Mo₃TiS₄Te₄ (P3m1), -1% uniaxial deformation along [112̄0] by r²SCAN+D3(BJ) -> lowest Γ-point phonon frequency excluding acoustic modes (imaginary reported as negative) 15.90 1/cm